Calculated properties

When the reaction N-H* + TiI4 → N-TiI3* + HI (first ligand exchange) on TiN(111), with a full layer of NH in the places of the next N (0.93 nm² surface cell) is calculated with r2SCAN+rVV10, the change in zero-point energy from the separated reactants to the separated products is -0.14 eV.

When the ligand transfer F* + CF3COOH → CF3COO* + HF, which hands CF3COO to a top Si atom (originally bonded to 3 O and 1 F) on α-cristobalite SiO2(101) with 4.9 F per nm² (1.63 nm² cell) is calculated with rev-vdW-DF2//r2SCAN+rVV10 (remark: not checked against measurements), the reactant adsorption energy before reaction (negative means binding) is -0.40 eV, the ΔE_rxn (separated reactants → separated products) is 0.60 eV, the reaction energy from the separated reactants to the adsorbed products, before desorption is 0.76 eV and the E_des of the gaseous product is -0.15 eV.

We ran DFT (PBEsol) on polar orthorhombic (Pca21) ZrO2 with Al on 12.5% of the cation sites and compensating vacancies on 3.12% of the O sites, with the dopants filling adjacent cation planes in turn, normal to the polar phase's c axis (stress-free, Zr28Al4O62 cell, lowest unconstrained path found for polarization reversal in 32 formula units) (remark: not checked against measurements; the polar phase is strongly distorted) and found that its transition-state energy for polarization switching, relative to the initial polar state is 55.4 meV per formula unit.

We ran HSE06-D3(BJ)//r2SCAN+rVV10 on the reaction SiH2(NHtBu)2 → SiH2(NHtBu)* + NHtBu* (dissociative adsorption) on bare Si(100)-p(2×2) with asymmetric dimers (1.18 nm² supercell) (remark: r2SCAN+rVV10 missed its lab check on barriers; crowded by its periodic images) and found that its activation energy from the adsorbed state is 0.54 eV, its transition-state energy relative to the separated reactants is -1.67 eV, its activation barrier for the reverse reaction is 1.11 eV and its overall energy barrier (largest rise from any state to a subsequent one) is 0.54 eV.

When the reaction Ge-H* + AlMe3 → Ge-AlMe2* + CH4 (ligand exchange on a hydrogen-ended surface) on Ge(111), with one H on each top Ge atom (1.25 nm² surface cell) is calculated with r2SCAN+rVV10, the d(Al-Ge) of the new bond, product is 2.48 angstrom.

We ran HISS on beryllium on the zirconium site in monoclinic zirconium dioxide (net spin moment: 0 μB for charge 0, 1 μB for charge -1, metastable defect configuration for charge 0) (remark: it has rearranged away from the named sites; the same atoms are lower as another defect; a lower electronic state was found; one charge is never the lowest (negative U); such values missed their lab check) and found that its lattice relaxation energy in charge state 0, starting from the relaxed structure of charge state -1 is 3.21 eV, its S (q = 0, from the q = -1 geometry) is 46, its effective phonon energy at charge 0, 0/-1 configuration coordinate is 68 meV and its effective phonon energy at charge -1, 0/-1 configuration coordinate is 36 meV.

When a Si dangling bond (backed by two Si and one Ge) near the interface of HfO2/SiO2 on Si0.5Ge0.5(001) strained to Si (0.5 Å into the Si0.5Ge0.5 from interface 1, the upper (001) face of Si0.5Ge0.5 against SiO2, total charge 0, reaction: Si-H → bare Si + H in a nearby bond) is calculated with RPBE (remark: one path at one site in one model; the same calculation in HSE06 missed its lab check), the forward barrier height is 2.29 eV.

We ran ωB97M-V//ωB97X-D3(BJ) on the gas-phase protolysis Sc(MeCp)3 + N2H4 → Sc(NH2NH)(MeCp)2 + MeCpH (MeCpH: 1-methylcyclopentadiene) (remark: this method missed its lab check on transition metals' reaction enthalpies) and found that its ΔHr(T = 298 K) is -21.1 kJ mol⁻¹, its Gibbs free energy of the products relative to the reactants at 100 °C and 1 bar is -27.7 kJ mol⁻¹, its Gibbs free energy of the products relative to the reactants at 200 °C and 1 bar is -30.5 kJ mol⁻¹, its Gibbs free energy of the products relative to the reactants at 300 °C and 1 bar is -33.4 kJ mol⁻¹ and its Gibbs free energy of the products relative to the reactants at 400 °C and 1 bar is -36.6 kJ mol⁻¹.

When lithium at an interstitial site in cubic In₃AlAs₄ [P-43m] (ordered phase of the alloy) is calculated with r2SCAN+rVV10, the Q_Bader(Li), q = +1 is 0.87 e.

When a Zn atom (neighbours O at 1.96, 2.03, 2.12 and 2.34 Å; H at 1.72 Å; nearest metal Zn at 2.85 Å; 1.72 Å from the defect) at an O vacancy holding two H (charge 0; as two H on metals; the missing O was bonded to 2 In and 1 Zn; nearest metals Zn at 1.9 Å, In at 2.2 Å, In at 2.4 Å, Zn at 3.2 Å and In at 3.4 Å) in a-In-Zn-O (cation ratio In:Zn = 5:1) is calculated with DFT (r2SCAN) (remark: not checked against measurements; a learned potential made the glass; the structure isn't a minimum in HSE06; with the core hole its sign may differ), the Zn 1s BE shift (initial state only) vs. mean Zn BE of the defect-free film is 0.77 eV and the Zn 1s binding energy shift in the initial-state approximation, relative to the same atom without the defect is 0.93 eV.

When the reaction H2O* → OH* + H* on Ru(10-15) precovered with 0.6 cymene per nm² (1.69 nm² cell, cymene: p-cymene) is calculated with RPBE//rev-vdW-DF2 (remark: not checked against measurements; the search may have missed a lower arrangement of the layer), the reaction energy relative to isolated adsorbed species, without coadsorbate interactions is -0.74 eV.

We ran RPBE on r2SCAN geometries on an extra B atom in amorphous Ta36Si14N50 (relaxed from the largest voids, mean over sites) (remark: the same calculation in r2SCAN missed its lab check; a learned potential made the glass; the glass settled further at some sites; an estimate, as the glass settled further at some sites; single hops understate the barrier to diffusion) and found that its solution energy at the saddle point of the lowest-barrier hop, relative to bulk B is 1.46 eV.

When hexagonal silicon carbide (SiC) [P6₃mc] (6H, tensile loading ∥ [2-1-10], uniaxial stress state) is calculated with RPBE, the true stress at 30% elongation is 52.5 GPa, the true stress at 32.5% elongation is 52.2 GPa, the true stress at 35% elongation is 51.5 GPa and the true stress at 37.5% elongation is 50.4 GPa.

When amorphous Ti₃₅Al₁₅N₅₀ with one Ti atom replaced by V (averaged over sites) is calculated with DFT (r2SCAN) (remark: not checked against measurements; a learned potential made the glass), the E_sub with μ_V and μ_Ti set to the bulk elements is 1.06 eV.

We ran DFT (PBEsol) on tantalum-vacancy-assisted migration of tantalum-site palladium in body-centered cubic tantalum metal (path: the lowest for long-range travel) (remark: this method missed its lab check) and found that its ΔP_min, lowest principal value of the transition-state elastic dipole tensor less the orientational average of the ground-state one (P > 0 for expansion) is 0.5 eV, its intermediate principal value of the saddle-point elastic dipole tensor relative to the orientation-averaged ground state (positive = expansive) is 3.2 eV and its maximum eigenvalue of the elastic dipole difference P_saddle − ⟨Pgs⟩, with ⟨ ⟩ the average over orientations (positive = expansive) is 3.2 eV.

When an O atom (bonded to 3 Zn; 3.28 Å from the defect) at interstitial H (charge +1; as a hydroxyl; nearest metals Ga at 2.4 Å, Zn at 2.4 Å, Zn at 2.5 Å, Ga at 2.6 Å and Zn at 2.7 Å) in a-Ga-Zn-O (cation ratio Ga:Zn = 1:5) is calculated with DFT (r2SCAN) (remark: not checked against measurements; a learned potential made the glass; without the cell's charged background, about 0.2 eV higher per unit of positive charge; with the core hole its sign may differ), the O 1s BE shift (initial state only) vs. mean O BE of the defect-free film is -0.59 eV and the O 1s binding energy shift in the initial-state approximation, relative to the same atom without the defect is -0.11 eV.